Calculated properties

We ran DFT (r2SCAN) on CaZr3C2N2 [R-3m] and found that its bulk modulus is 199 GPa.
When SbO2F [P2_1/c] is calculated with the study of doping limits (r2SCAN+rVV10, against HSE06's band edges), the p-type doping limit above the valence-band top is 2.37 eV and the n-type doping limit below the conduction-band bottom is -0.25 eV.
We ran r2SCAN+U on Lu6CoV5O24 [I-4] and found that its largest atomic moment is 2.48 μB, its magnetisation is 0.00 T and its lead of parallel spins over the best other order is -25 meV per magnetic atom.
We ran DFT (r2SCAN) on the BaMn4O8 (211) surface [I4/m] and found that its surface energy is 0.88 J/m².
In the lab, Ga0.25Al0.75As (alloy, F-43m) shows a band gap of 2.0 eV (300 K, indirect, Schottky barrier photoresponse). We ran hybrid DFT (HSE06) on ordered Ga0.25Al0.75As [P6_3mc] and found that its calculated band gap is 1.83 eV.
We ran DFT (r2SCAN) on CuAlSnGeN4 [I-4] and found that its shear modulus is 83 GPa and its Young's modulus is 215 GPa.
We ran r2SCAN+U on CdNiPt3O8 [R-3m] and found that its density is 8.76 g/cm³ and its energy above competing phases is 47 meV/atom.
When ZnSbO3F [Cm] is calculated with G0W0@r2SCAN, the calculated band gap by G0W0 is 3.53 eV.
We ran DFT (r2SCAN) on Ti4TcO10 [I4_1/a] and found that its volume is 11.6 Å³ per atom.
When BiCu2SbS4 [P21/m] is calculated with hybrid DFT (HSE06), the calculated least direct gap is 1.62 eV.
We ran hybrid DFT (HSE06) on BiSiAsO5 [P-1] and found that its calculated band gap is 4.84 eV.
When Cd7PdCl12F6 [P312] is calculated with HSE06+D3, the volume is 20.7 Å³ per atom.